DFT results

orthorhombic Na2Ag2GeO4 (space group Pban, #50) by HSE → calculated band gap E_g 2.10 eV
rhombohedral K3Li2Be6F17 (space group R3, #146) by HSE → calculated minimum vertical gap between the valence and conduction bands 8.29 eV
rhombohedral TbH2Br (space group R-3m, #166) by r2SCAN+rVV10 → volume 15.7 Å3/atom
MgPd3HgIn (space group P3m1), pair: Hg In by a learned potential → lowest two-atom swap energy from a machine-learned potential 0.04 eV, ML-potential energy of the most stable other small-cell ordering relative to this one 1 meV/atom
orthorhombic IrAsTe (space group Pmn2_1, #31) by r2SCAN+D4 → ρ 10.69 g/cm3, E_compound − E_competing phases 30 meV/atom; vs experiment: IrAsTe (pyrite type, Pa-3): density = 11.19 g/cm³ (298 K, X-ray density)
monoclinic MgNiO(SO4) (space group C2/c, #15) by r2SCAN+U → net spin moment 0.00 Bohr magnetons per atom
NaTl2FeCl6 (space group Fm-3m) by r2SCAN+rVV10 → calculated minimum vertical gap between the valence and conduction bands 1.58 eV
rutile iron difluoride by HSE → band gap narrowing due to parallel spin alignment (HSE06) 0.28 eV, HSE06 band gap E_g for ferromagnetic ordering 3.34 eV
orthorhombic NaGaBr2Cl2 (space group Cmcm, #63) by DD-r2SCANH with spin-orbit coupling → offset of the lowest direct gap above the band gap computed with DD-r²SCANH 0.00 eV
monoclinic SrCdOsO5 (space group C2/c, #15) by a study of an altermagnet's splitting in HSE06 (with r2SCAN's k-mesh correction) (remark: from a coarse k-mesh) → average altermagnetic spin splitting (HSE06) 0.055 eV
RbBiV2O6 (space group P4/mmm) by r2SCAN+U → E(lowest non-FM order) − E(FM) -23 meV per magnetic atom
BaAu2Ge2 (space group I4/mmm) by r²SCAN → net spin moment 0.00 Bohr magnetons per atom